When rutile germanium(IV) oxide (-2.4% strain applied along the [001] axis) is calculated with PET-OMAD-S (machine-learned potential), the lowest zone-centre optic mode frequency (negative when imaginary) is 136.4 cm-1. We ran PET-MAD-S 1.6 (machine-learned potential) on ordered Y₃Sc₀.₅In₀.₅N₄ in P2/m, #10 and found that its lowest zone-centre optic mode frequency (negative when imaginary) is 91.45 cm-1. When the magnesium cadmium zinc oxide MgCdZn₄O₆ in P3m1, #156 is calculated with CHGNet 0.3.0 (machine-learned potential), the lowest zone-centre optic mode frequency (negative when imaginary) is 37.78 cm-1. We ran PBE on the copper silver chloride CuAgCl₂ in P4/mmm, #123 and found that its lowest zone-centre optic mode frequency (negative when imaginary) is -108.4 cm-1.